| formula | space group | system | functional | remark | ω_max(Γ) [cm^-1] |
|---|---|---|---|---|---|
| ordered Cd0.5Zn0.5Se | R3m | +2% (0001) biaxial strain, out-of-plane dimension fixed | LDA | without LO-TO splitting | 209 |
| Mg2SSe | R3m | - | PBEsol | without LO-TO splitting | 339 |
| Ti12Zn2TlSn | P-6m2 | - | MACE-MPA-0 (machine-learned potential) | without LO-TO splitting | 195 |
| HfNiSi2 | Pmn2_1 | - | PET-OMat-S (machine-learned potential) | without LO-TO splitting | 398 |